r²SCAN run on Li2SrGeO2S2 (C2) finished: electron mass (at 11° from the normal to the ab plane) = 0.42 m_e, electron mass (at 11° from a) = 0.48 m_e, electron mass (along b) = 0.51 m_e
r2SCAN+rVV10 run on cesium rubidium fluoride (Cs3RbF) (P2_1/c) finished: electrons per atom (filled shells, Cs 5p) = 6.0, band centre from the Fermi level (filled shells, Cs 5p) = -10.86 eV, electrons per atom (filled shells, Rb 4p) = 6.0, band centre from the Fermi level (filled shells, Rb 4p) = -13.65 eV, electrons per atom (filled shells, F 2p) = 5.9, band centre from the Fermi level (filled shells, F 2p) = -5.52 eV
r²SCAN run on La-Ni-Au-Sn compound LaNiAuSn2 (P4/nmm) finished: volume = 22.0 Å³/atom
r²SCAN run on Sr2AmSbO6 (P2_1/c), recoil-free γ-ray resonance absorption by antimony-121 finished: isomer shift against InSb (Sb) = 7.80 mm/s, quadrupole coupling (Sb) = 0.64 mm/s, field gradient Vzz (Sb) = -1.47 ×10²¹ V/m², field gradient's asymmetry (Sb) = 0.84